{"formula": "O vacancy in the interfacial region of orthorhombic Hf0.5Zr0.5O2(100) on amorphous SiO2", "case": "0.3 Å into the orthorhombic Hf0.5Zr0.5O2 from interface 2", "xc": "HISS", "remark": "one site in one model; the same calculation in HSE06 missed its lab check", "transition level above valence band of orthorhombic Hf0.5Zr0.5O2 (0/-1) [eV]": 5.80, "transition level above valence band of orthorhombic Hf0.5Zr0.5O2 (-1/-2) [eV]": 6.24}